First-principles data

When tetragonal Ca11Bi10 (I4/mmm) is calculated with r2SCAN+rVV10, the nearest neighbours (Ca–Bi) is 3.01 Å and the nearest neighbours (Bi–Bi) is 3.14 Å.
We ran r2SCAN meta-GGA on tetragonal AgAuGa4 (P4/mmm) and found that its permittivity at 633 nm (ε1) is -1.9 and its permittivity at 633 nm (ε2) is 34.
When tetragonal Y2ZrZn (P4/mmm) is calculated with r2SCAN meta-GGA, the absorption of a small sphere in water (400 to 700 nm) is 17 μm²/μm³ and the absorption of a small sphere in water (700 to 1350 nm) is 6.0 μm²/μm³.
We ran r2SCAN meta-GGA on stillwellite-type strontium boroarsenate and found that its distance to the next valence band is 0.77 eV.
When Pt2Cu5Au2 (C2/m) is calculated with r2SCAN meta-GGA, the elastic constant (C11) is 209 GPa, the elastic constant (C12) is 165 GPa, the elastic constant (C13) is 163 GPa, the elastic constant (C22) is 237 GPa, the elastic constant (C23) is 160 GPa and the elastic constant (C33) is 223 GPa.
We ran r2SCAN meta-GGA on cubic rubidium silicide (RbSi) (P-43n) and found that its distance to the next valence band is 0.00 eV.
We ran r2SCAN meta-GGA on Ta2Cu3Ge (P63/mmc) and found that its volume is 13.8 Å³/atom.
We ran r2SCAN meta-GGA on trigonal Ti6Sn2C (P-3m1) and found that its field gradient Vzz (C) is -0.18 ×10²¹ V/m² and its field gradient's asymmetry (C) is 0.00.
We ran r2SCAN meta-GGA on PtAl8 (I4/mmm) and found that its states at the Fermi level per eV per atom of its element (Pt 5d) is 0.26 and its states at the Fermi level per eV per atom of its element (Al 3p) is 0.27.
When monoclinic TiPtCu2 (P2_1/m) is calculated with r2SCAN meta-GGA, the unscreened plasma energy of free electrons is 3.69 eV, the least unscreened plasma energy over polarisations is 3.37 eV, the lowest plasmon is 12.51 eV, the sunlight absorbed by an opaque piece is 44 %, the daylight through a 10 nm film is 18 % and the width of hyperbolic range is 0.00 eV.
We ran r2SCAN meta-GGA on tetragonal Sr2Pd4AgGe3 (P-4m2) and found that its reflectance (450 nm) is 40 %, its reflectance (550 nm) is 60 %, its reflectance (633 nm) is 64 % and its reflectance (650 nm) is 65 %.
We ran r2SCAN meta-GGA on tetragonal LaPdAuSi2 (I-4m2) and found that its energy of formation is -0.84 eV/atom.
We ran HSE06 hybrid DFT on NaLaCu2As2 (P-3m1) and found that its computed band gap is 0.00 eV.
We ran r2SCAN meta-GGA on orthorhombic CuAuGa2 (Imm2) and found that its colour CIELAB (L*) is 86, its colour CIELAB (a*) is -1, its colour CIELAB (b*) is -3 and its colour CIELAB (C*) is 3.
We ran r2SCAN meta-GGA on monoclinic Cd3PtO2(BO3)2 (C2/m) and found that its electrons per atom (filled shells, O 2p) is 5.1 and its band centre from the valence band top (filled shells, O 2p) is -3.32 eV.
We ran r2SCAN meta-GGA on orthorhombic Rh6ZnIn5 (Cmmm) and found that its volume is 15.9 Å³/atom.
When triclinic GaH4Br (P1) is calculated with HSE06 hybrid DFT, the computed band gap is 3.70 eV.
We ran r2SCAN meta-GGA on monoclinic YMn8Fe4 (Cm) and found that its elastic constant (C11) is 157 GPa, its elastic constant (C12) is 24.0 GPa, its elastic constant (C13) is 58.5 GPa, its elastic constant (C22) is 203 GPa, its elastic constant (C23) is 27.3 GPa and its elastic constant (C33) is 150 GPa.
We ran r2SCAN meta-GGA on monoclinic Sc2Zn3In3 (Pm) and found that its unscreened plasma energy of free electrons is 4.54 eV, its least unscreened plasma energy over polarisations is 4.27 eV, its lowest plasmon is 12.72 eV, its plasmonic quality −ε1/ε2 at 633 nm is 0.11, its sunlight absorbed by an opaque piece is 38 % and its daylight through a 10 nm film is 20 %.
When orthorhombic YB (Pnma) is calculated with r2SCAN meta-GGA, the bulk modulus is 84 GPa.
When triclinic Ga3V8Mo4S24 (P1) is calculated with r2SCAN meta-GGA, the energy of formation is -1.07 eV/atom.
We ran r2SCAN meta-GGA on rhombohedral NaMn2Cr3S8 (R3m) and found that its other spins edge below the valence band top is 0.41 eV and its other spins edge above the conduction band bottom is 0.90 eV.
When KTl2WCl8 (P2/m) is calculated with r2SCAN+U+rVV10, the energy of formation is -1.21 eV/atom.
We ran HSE06 hybrid DFT on tetragonal K3CdH5 (I4/mcm) and found that its computed band gap is 4.57 eV.